crystal, case, functional, result
SiH2I2 + (CH3)3CNH2 → SiHI2NHC(CH3)3 + H2 (gas-phase protonolysis), -, ωB97X-D3(BJ), "ΔS‡(298 K, 1 bar) relative to separated reactants on the singlet surface -186.5 J/(mol K); ZPE correction to the singlet barrier height measured from the isolated reactants -5.9 kJ/mol"
gas-phase abstraction Ru(acac)2(CO)2 + OH → Ru(CH3C(O)CHC(CH2)O)(acac)(CO)2 + H2O, acac: acetylacetonate, ωB97X-D3(BJ), entropy of the doublet transition state relative to the separated reactants at 298 K and 1 bar -151.6 J/(mol K); zero-point energy correction to the activation enthalpy from separated reactants (doublet pathway) -3.6 kJ/mol
"gas-phase chlorination of tungstenocene dihydride by TiCl4 to Cp2W(H)Cl, with TiHCl3 as coproduct", -, ωB97X-D3(BJ), "ΔS‡(298 K, 1 bar) relative to separated reactants on the singlet surface -175.8 J/(mol K); ZPE correction to the singlet barrier height measured from the isolated reactants 3.2 kJ/mol"
gas-phase reaction of the rhodium amidinate complex Rh(Me-amd)(CO)2 with atomic oxygen to form Rh(CH3NC(CH3)NCH2)(CO)2 and OH, "Me-amd: N,N'-dimethylacetamidinate", ωB97X-D3(BJ), entropy of activation at 298 K and 1 bar relative to the separated reactants on the triplet path -140.6 J/(mol K); ZPE term in the triplet-channel enthalpy barrier referenced to infinitely separated reactants -9.4 kJ/mol